Calculated properties

Calculations on Y-doped polar orthorhombic HfO₂ (Pca2₁) with Y on 6.25% of cation sites and charge-compensating vacancies on 1.56% of O sites (epitaxially strained to the (001) plane of the polar phase at -1% biaxial strain, in its own lowest-energy orientation, single Hf₃₀Y₂O₆₃ SQS) with r2SCAN+rVV10 yield an effective coordination number of Y of 6.4, a mean bond length of Y of 2.245 Å, an effective coordination number of Hf of 6.7, a mean bond length of Hf of 2.122 Å, an effective coordination number of O of 3.4 and a mean bond length of O of 2.125 Å.